First-principles data

1. MnSbSe<sub>4</sub> [C2/m, no. 12]: HSE06 hybrid DFT calculated bandgap 0.00 eV
2. MnTaTe<sub>2</sub> [Cmce, no. 64]: HSE06 hybrid DFT calculated bandgap 0.00 eV
3. C<sub>8</sub>H<sub>10</sub>ClNO<sub>3</sub> [P-1, no. 2]: r²SCAN+rVV10 calculated bandgap 2.88 eV
4. NbAuZn [P4/nmm]: r2SCAN meta-GGA calculated bandgap 0.00 eV
5. Aurivillius-phase Bi<sub>2</sub>O<sub>9</sub>SrTa<sub>2</sub> [Cmc2<sub>1</sub>, no. 36]: HSE06 hybrid DFT calculated bandgap 3.78 eV [expt.: band gap 3.94 eV (photoconductivity)]
6. As<sub>2</sub>Ba [P2<sub>1</sub>/c, no. 14]: r²SCAN+rVV10 calculated bandgap 0.61 eV
7. IrLa<sub>2</sub>Mg<sub>4</sub>Ni [Amm2, no. 38]: r2SCAN meta-GGA calculated bandgap 0.00 eV
8. Ge<sub>2</sub>SiSr<sub>2</sub> [C2/m, no. 12]: HSE06 hybrid DFT calculated bandgap 0.00 eV
9. Cu<sub>2</sub>F<sub>8</sub>GdLi [I222, no. 23]: HSE06 hybrid DFT calculated bandgap 5.18 eV
10. Li<sub>3</sub>PaPb<sub>2</sub>Se<sub>6</sub> [C2/m, no. 12]: HSE06 hybrid DFT calculated bandgap 1.97 eV
11. CuO<sub>6</sub>Ta<sub>2</sub> [C2/m, no. 12]: r2SCAN meta-GGA calculated bandgap 1.24 eV [expt.: CuO6Ta2 (phase not stated): band gap 2.4 eV]
12. BLiSe<sub>3</sub> [P-1, no. 2]: r2SCAN meta-GGA calculated bandgap 1.65 eV